First-principles data

1. fluorite-type CoSi2 (space group Fm-3m), neutral Si-site vacancy (V_Si), 24-atom host supercell, Co-rich regime: PBE (remark: doubtful: it includes the strain energy of another functional's geometry) formation energy 1.62 eV
2. TaNbC2 (space group R-3m), neutral Ta vacancy, 28-atom cell, from the pure elements: PET-MAD-S 1.6 (machine-learned potential) formation energy 3.92 eV
3. bixbyite Sc2O3, neutral interstitial Sc (Sc_i), 40-atom host supercell, Sc-rich regime: PBEsol formation energy 3.17 eV
4. hP12-WB2, neutral interstitial B (B_i), 48-atom host supercell, B-rich regime: PET-MAD-S 1.6 (machine-learned potential) formation energy 3.25 eV
5. Mo3Al2C (space group P4132), neutral Mo vacancy, 24-atom cell, from the pure elements: PBEsol formation energy 1.99 eV
6. Ga3InCd2O8 (space group R-3m), neutral interstitial In (In_i), 28-site supercell, all Δμ = 0 relative to the elemental phases: PBE+D3(BJ) (remark: doubtful: it includes the strain energy of another functional's geometry) formation energy 4.75 eV
7. Ni6CoMn (space group P4/mmm), neutral Mn-site vacancy (V_Mn), 32-site supercell, all Δμ = 0 relative to the elemental phases: PET-OMat-S (machine-learned potential) formation energy 1.97 eV
8. GaTe, neutral Te vacancy in a sheet, 36-atom cell, Te-rich: PBE formation energy 2.49 eV
9. chalcopyrite InLiTe2, neutral Te-site vacancy (V_Te), 32-site supercell, all Δμ = 0 relative to the elemental phases: MACE-MPA-0 (machine-learned potential) formation energy 1.97 eV
10. Pb4SnS3Te2 (space group Cm), neutral Pb-site vacancy (V_Pb) (site 1 of 4), 30-site supercell, all Δμ = 0 relative to the elemental phases: r2SCAN (remark: doubtful: it includes the strain energy of another functional's geometry) formation energy 1.62 eV
11. TiVO4 (space group Cmmm), neutral Ti vacancy, 24-atom cell, from the pure elements: PBE formation energy 7.71 eV
12. Pt2SSe2Te (space group P3m1), neutral Pt-site vacancy (V_Pt) (next to 3 S and 3 Te), 24-site supercell, all Δμ = 0 relative to the elemental phases: optB88-vdW formation energy 2.53 eV